When YIr<sub>2</sub>Al<sub>10</sub> (Cmcm, #63) is calculated with r²SCAN, the E<sub>form</sub> is -0.62 eV per atom.
When Li8CdGa2 (R-3m) is calculated with r²SCAN, the E<sub>form</sub> is -0.23 eV per atom.
When Fr<sub>2</sub>GeS<sub>3</sub> (C2/m, #12) is calculated with r2SCAN+rVV10, the E<sub>form</sub> is -1.11 eV per atom.
We ran r2SCAN+U on Pu<sub>2</sub>SiO<sub>5</sub> (C2/c, #15) and found that its E<sub>form</sub> is -3.45 eV per atom.
When CuPtAsS<sub>2</sub> (Cmc2<sub>1</sub>, #36) is calculated with r²SCAN, the E<sub>form</sub> is -0.48 eV per atom.
We ran r2SCAN+rVV10 on LiAg<sub>2</sub>NbSe<sub>4</sub> (P-42m, #111) and found that its E<sub>form</sub> is -0.67 eV per atom.
We ran r²SCAN on Sc<sub>3</sub>Al<sub>3</sub>C<sub>2</sub>O<sub>5</sub> (P6<sub>3</sub>/mmc, #194) and found that its E<sub>form</sub> is -2.55 eV per atom.
When Ca3NiP2 (Pnma) is calculated with r²SCAN, the E<sub>form</sub> is -1.08 eV per atom.